{"formula": "monoclinic TlAlP4O12", "sg": "C2/m, #12", "xc": "r2SCAN", "occupation n_6s per Tl atom": 1.9, "VBM-referenced center of mass of the occupied Tl 6s partial DOS [eV]": -1.41, "occupation n_6p per Tl atom": 0.4, "VBM-referenced center of mass of the occupied Tl 6p partial DOS [eV]": -3.12, "occupation n_3p per Al atom": 0.8, "VBM-referenced center of mass of the occupied Al 3p partial DOS [eV]": -6.04}
{"formula": "orthorhombic CaNi5P3", "sg": "Cmcm, #63", "xc": "r2SCAN", "occupation n_3d per Ni atom": 8.9, "normalized first moment of the occupied Ni 3d projected density of states about EF [eV]": -2.53, "occupation n_3p per P atom": 4.0, "normalized first moment of the occupied P 3p projected density of states about EF [eV]": -5.15}
{"formula": "rhombohedral Tl4MgU3Te8", "sg": "R-3m, #166", "xc": "r2SCAN+rVV10", "occupation n_5s per Te atom": 1.7, "normalized first moment of the occupied Te 5s projected density of states about EF [eV]": -11.15, "occupation n_5p per Te atom": 4.4, "normalized first moment of the occupied Te 5p projected density of states about EF [eV]": -2.67}
{"formula": "C26H38Cl2N2O4Ru2", "sg": "P-1", "xc": "r2SCAN+rVV10", "occupation n_2p per C atom": 2.7, "VBM-referenced center of mass of the occupied C 2p partial DOS [eV]": -5.93, "occupation n_2p per O atom": 4.3, "VBM-referenced center of mass of the occupied O 2p partial DOS [eV]": -5.36, "occupation n_3p per Cl atom": 5.6, "VBM-referenced center of mass of the occupied Cl 3p partial DOS [eV]": -2.38}
{"formula": "monoclinic PaAt4", "sg": "C2/m, #12", "xc": "r2SCAN+rVV10", "occupation n_6d per Pa atom": 2.5, "VBM-referenced center of mass of the occupied Pa 6d partial DOS [eV]": -3.49, "occupation n_5f per Pa atom": 1.8, "VBM-referenced center of mass of the occupied Pa 5f partial DOS [eV]": -0.76, "occupation n_6p per At atom": 5.1, "VBM-referenced center of mass of the occupied At 6p partial DOS [eV]": -2.36}
{"formula": "tetragonal AgTe2Se3", "sg": "I4/mmm, #139", "xc": "r2SCAN+rVV10", "occupation n_4d per Ag atom": 9.8, "normalized first moment of the occupied Ag 4d projected density of states about EF [eV]": -4.05, "occupation n_5s per Te atom": 1.9, "normalized first moment of the occupied Te 5s projected density of states about EF [eV]": -11.44, "occupation n_5p per Te atom": 3.8, "normalized first moment of the occupied Te 5p projected density of states about EF [eV]": -3.38}
{"formula": "Y2Co2SnSiC", "sg": "Cm", "xc": "r2SCAN", "occupation n_4d per Y atom": 2.1, "normalized first moment of the occupied Y 4d projected density of states about EF [eV]": -2.83, "occupation n_3d per Co atom": 7.9, "normalized first moment of the occupied Co 3d projected density of states about EF [eV]": -2.41, "occupation n_5s per Sn atom": 1.3, "normalized first moment of the occupied Sn 5s projected density of states about EF [eV]": -8.17}
{"formula": "orthorhombic BaSrCa", "sg": "Fmm2, #42", "xc": "r2SCAN", "occupation n_5p per Ba atom": 6.0, "normalized first moment of the occupied Ba 5p projected density of states about EF [eV]": -14.65}
{"formula": "Mg9Ni4In11", "sg": "Cmmm", "xc": "r2SCAN", "occupation n_3d per Ni atom": 9.0, "normalized first moment of the occupied Ni 3d projected density of states about EF [eV]": -1.89, "occupation n_5s per In atom": 1.4, "normalized first moment of the occupied In 5s projected density of states about EF [eV]": -5.86, "occupation n_5p per In atom": 2.7, "normalized first moment of the occupied In 5p projected density of states about EF [eV]": -3.36}
{"formula": "monoclinic Zn4Ga4Sn", "sg": "C2/m, #12", "xc": "r2SCAN", "occupation n_5s per Sn atom": 1.5, "normalized first moment of the occupied Sn 5s projected density of states about EF [eV]": -6.81, "occupation n_5p per Sn atom": 2.5, "normalized first moment of the occupied Sn 5p projected density of states about EF [eV]": -3.35}
{"formula": "orthorhombic SrLaGe3", "sg": "Cmcm, #63", "xc": "r2SCAN", "occupation n_5d per La atom": 2.1, "normalized first moment of the occupied La 5d projected density of states about EF [eV]": -2.25, "occupation n_4f per La atom": 0.2, "normalized first moment of the occupied La 4f projected density of states about EF [eV]": -1.22, "occupation n_4s per Ge atom": 1.5, "normalized first moment of the occupied Ge 4s projected density of states about EF [eV]": -8.61}
{"formula": "tetragonal Ba3ZrRuO7", "sg": "I4mm, #107", "xc": "r2SCAN", "occupation n_2p per O atom": 5.0, "normalized first moment of the occupied O 2p projected density of states about EF [eV]": -3.62}
{"formula": "monoclinic Ca3CuIrO6", "sg": "C2/c, #15", "xc": "r2SCAN", "occupation n_3d per Cu atom": 9.3, "VBM-referenced center of mass of the occupied Cu 3d partial DOS [eV]": -3.15, "occupation n_5d per Ir atom": 6.7, "VBM-referenced center of mass of the occupied Ir 5d partial DOS [eV]": -3.81, "occupation n_2p per O atom": 5.2, "VBM-referenced center of mass of the occupied O 2p partial DOS [eV]": -3.92}
{"formula": "tetragonal EuCu6P2", "sg": "P4/mmm, #123", "xc": "r2SCAN", "occupation n_5d per Eu atom": 1.8, "occupation n_4f per Eu atom": 6.8, "normalized first moment of the occupied Eu 4f projected density of states about EF [eV]": -0.54, "occupation n_3d per Cu atom": 9.7, "normalized first moment of the occupied Cu 3d projected density of states about EF [eV]": -3.21, "occupation n_3p per P atom": 4.0}
{"formula": "orthorhombic La5YAg6", "sg": "Cmmm, #65", "xc": "r2SCAN", "occupation n_5d per La atom": 2.3, "normalized first moment of the occupied La 5d projected density of states about EF [eV]": -1.74, "occupation n_4f per La atom": 0.1, "normalized first moment of the occupied La 4f projected density of states about EF [eV]": -1.52, "occupation n_4d per Y atom": 1.9, "normalized first moment of the occupied Y 4d projected density of states about EF [eV]": -1.80}
{"formula": "monoclinic Zr3CoGe3", "sg": "C2/m, #12", "xc": "r2SCAN", "occupation n_4p per Ge atom": 3.0, "normalized first moment of the occupied Ge 4p projected density of states about EF [eV]": -3.44}
{"formula": "fluorite-type ErH2", "xc": "r2SCAN", "occupation n_5d per Er atom": 2.2, "normalized first moment of the occupied Er 5d projected density of states about EF [eV]": -3.33, "occupation n_1s per H atom": 1.1, "normalized first moment of the occupied H 1s projected density of states about EF [eV]": -5.27}
{"formula": "monoclinic Sc6Bi5Sb", "sg": "C2/m, #12", "xc": "r2SCAN+rVV10", "occupation n_3d per Sc atom": 1.8, "normalized first moment of the occupied Sc 3d projected density of states about EF [eV]": -2.15, "occupation n_6s per Bi atom": 1.7, "normalized first moment of the occupied Bi 6s projected density of states about EF [eV]": -11.05, "occupation n_6p per Bi atom": 4.0, "normalized first moment of the occupied Bi 6p projected density of states about EF [eV]": -2.53}
{"formula": "Mg3Au", "sg": "P-3c1", "xc": "r2SCAN", "occupation n_5d per Au atom": 9.8, "normalized first moment of the occupied Au 5d projected density of states about EF [eV]": -5.28}
{"formula": "Sc2Au", "sg": "P-62m", "xc": "r2SCAN", "occupation n_3d per Sc atom": 1.9, "normalized first moment of the occupied Sc 3d projected density of states about EF [eV]": -1.70, "occupation n_5d per Au atom": 9.5, "normalized first moment of the occupied Au 5d projected density of states about EF [eV]": -5.45}
{"formula": "monoclinic Ag2HgSnF8", "sg": "P2/m, #10", "xc": "r2SCAN", "occupation n_4d per Ag atom": 9.9, "VBM-referenced center of mass of the occupied Ag 4d partial DOS [eV]": -0.74, "occupation n_5d per Hg atom": 9.8, "VBM-referenced center of mass of the occupied Hg 5d partial DOS [eV]": -5.70, "occupation n_5s per Sn atom": 0.5, "VBM-referenced center of mass of the occupied Sn 5s partial DOS [eV]": -8.03}
{"formula": "orthorhombic Ba2AuGa5", "sg": "Cmcm, #63", "xc": "r2SCAN", "occupation n_5p per Ba atom": 5.9, "normalized first moment of the occupied Ba 5p projected density of states about EF [eV]": -13.58, "occupation n_5d per Au atom": 9.7, "normalized first moment of the occupied Au 5d projected density of states about EF [eV]": -4.49, "occupation n_4s per Ga atom": 1.2, "normalized first moment of the occupied Ga 4s projected density of states about EF [eV]": -6.02}
{"formula": "monoclinic RaCoTeO6", "sg": "C2, #5", "xc": "r2SCAN+U", "occupation n_3d per Co atom": 6.9, "VBM-referenced center of mass of the occupied Co 3d partial DOS [eV]": -3.15, "occupation n_5s per Te atom": 0.7, "VBM-referenced center of mass of the occupied Te 5s partial DOS [eV]": -9.06, "occupation n_5p per Te atom": 1.2, "VBM-referenced center of mass of the occupied Te 5p partial DOS [eV]": -5.01}
{"formula": "tetragonal La2Ni3AgAs4", "sg": "P-4m2, #115", "xc": "r2SCAN", "occupation n_5d per La atom": 2.2, "occupation n_4f per La atom": 0.2, "normalized first moment of the occupied La 4f projected density of states about EF [eV]": -1.97, "occupation n_3d per Ni atom": 8.9, "normalized first moment of the occupied Ni 3d projected density of states about EF [eV]": -2.01, "occupation n_4d per Ag atom": 9.7}
{"formula": "Ba3PtS2", "sg": "Immm", "xc": "r2SCAN+rVV10", "occupation n_5p per Ba atom": 6.0, "VBM-referenced center of mass of the occupied Ba 5p partial DOS [eV]": -11.75, "occupation n_5d per Pt atom": 9.7, "VBM-referenced center of mass of the occupied Pt 5d partial DOS [eV]": -0.65, "occupation n_3p per S atom": 5.4, "VBM-referenced center of mass of the occupied S 3p partial DOS [eV]": -1.00}
{"formula": "tetragonal DyCo2Ge2", "sg": "I4/mmm, #139", "xc": "r2SCAN", "occupation n_4p per Ge atom": 3.1, "normalized first moment of the occupied Ge 4p projected density of states about EF [eV]": -3.62}
{"formula": "tetragonal LiCeSbO", "sg": "P4/nmm, #129", "xc": "r2SCAN", "occupation n_5d per Ce atom": 1.5, "normalized first moment of the occupied Ce 5d projected density of states about EF [eV]": -4.18, "occupation n_4f per Ce atom": 1.1, "normalized first moment of the occupied Ce 4f projected density of states about EF [eV]": -1.16, "occupation n_5s per Sb atom": 1.6, "normalized first moment of the occupied Sb 5s projected density of states about EF [eV]": -8.76}
{"formula": "monoclinic Hf2CuAs", "sg": "P2_1/m, #11", "xc": "r2SCAN", "occupation n_5d per Hf atom": 3.2, "normalized first moment of the occupied Hf 5d projected density of states about EF [eV]": -2.26, "occupation n_3d per Cu atom": 9.6, "normalized first moment of the occupied Cu 3d projected density of states about EF [eV]": -3.84, "occupation n_4s per As atom": 1.5, "normalized first moment of the occupied As 4s projected density of states about EF [eV]": -12.44}
{"formula": "monoclinic Ag2Ni2SbO6", "sg": "C2/m, #12", "xc": "r2SCAN+U", "occupation n_4d per Ag atom": 9.7, "normalized first moment of the occupied Ag 4d projected density of states about EF [eV]": -2.98, "occupation n_3d per Ni atom": 8.2, "normalized first moment of the occupied Ni 3d projected density of states about EF [eV]": -3.04, "occupation n_5s per Sb atom": 0.7, "normalized first moment of the occupied Sb 5s projected density of states about EF [eV]": -8.54}
{"formula": "orthorhombic Nb2AsP", "sg": "Imm2, #44", "xc": "r2SCAN", "occupation n_3p per P atom": 3.5, "normalized first moment of the occupied P 3p projected density of states about EF [eV]": -3.91}
{"formula": "tetragonal Y2Rh4GaGe3", "sg": "P-4m2, #115", "xc": "r2SCAN", "occupation n_4d per Y atom": 1.9, "normalized first moment of the occupied Y 4d projected density of states about EF [eV]": -2.65, "occupation n_4d per Rh atom": 8.4, "normalized first moment of the occupied Rh 4d projected density of states about EF [eV]": -2.89, "occupation n_4s per Ga atom": 1.1, "normalized first moment of the occupied Ga 4s projected density of states about EF [eV]": -7.06}
{"formula": "tetragonal La5Sn2As", "sg": "I4/mcm, #140", "xc": "r2SCAN", "occupation n_5p per Sn atom": 2.7, "normalized first moment of the occupied Sn 5p projected density of states about EF [eV]": -1.97, "occupation n_4s per As atom": 1.6, "normalized first moment of the occupied As 4s projected density of states about EF [eV]": -10.65, "occupation n_4p per As atom": 3.8, "normalized first moment of the occupied As 4p projected density of states about EF [eV]": -2.74}